{"formula": "pristine (010) facet of β-phase Ga2O3", "case": "surface Ga atom (bonded to 5 O; 1.7 Å below the adsorbate-free surface's top heavy atom) beside the adsorbed product of the step Hf(NMe2)4 → Hf(NMe2)3* + NMe2*, coverage 0.73 per nm²", "xc": "PBEsol ΔSCF on r2SCAN+rVV10 geometries", "remark": "its lab check passed, but had no case like this; the surface is metastable, as it has a lower form; its calibration, in a metal, may not carry over; the product may have lower forms", "binding energy Eb of the gallium 2p3/2 level with respect to the vacuum level of the surface without adsorbates (calibrated to one measured line) [eV]": 1123.44}